Calculations on Si substituting for Pt in fluorite-type PtAl2 (Fm-3m) (1 in 8) with r²SCAN yield a lattice parameter along the a axis of 5.906 angstrom, an average nearest-neighbor distance at the 8-coordinate dopant site of 2.611 angstrom and a ΔV_atom/V_atom of 0.112 %.